Simulation summary

When Cu<sub>5</sub>Y<sub>4</sub>Ca (P4/mmm, tetragonal) is calculated with DFT-r2SCAN, the ε′(633 nm) is -3.6 and the imaginary part of the relative permittivity at 633 nm is 5.1.

We ran DFT-r2SCAN on AuIn3Sn (C2/m) and found that its ε′(633 nm) is -29 and its imaginary part of the relative permittivity at 633 nm is 26.

When Ca3Mg7Ga4 (C2/m) is calculated with DFT-r2SCAN, the ε′(633 nm) is -8.4 and the imaginary part of the relative permittivity at 633 nm is 19.

When Zr<sub>3</sub>C<sub>2</sub> (P-3m1, trigonal) is calculated with DFT-r2SCAN, the ε′(633 nm) is 1.3 and the imaginary part of the relative permittivity at 633 nm is 14.

When BiIn<sub>3</sub>Pt<sub>12</sub> (P4/mmm, tetragonal) is calculated with DFT-r2SCAN, the ε′(633 nm) is -3.5 and the imaginary part of the relative permittivity at 633 nm is 36.

We ran DFT-r2SCAN on MgPtZn2 (Fm-3m) and found that its ε′(633 nm) is -12 and its imaginary part of the relative permittivity at 633 nm is 2.9.

When Pt<sub>6</sub>Cr<sub>2</sub>B (Fm-3m, cubic) is calculated with DFT-r2SCAN, the ε′(633 nm) is -1.6 and the imaginary part of the relative permittivity at 633 nm is 32.

When Rh<sub>2</sub>Nb<sub>6</sub>Ti (C2/m, monoclinic) is calculated with DFT-r2SCAN, the ε′(633 nm) is -14 and the imaginary part of the relative permittivity at 633 nm is 32.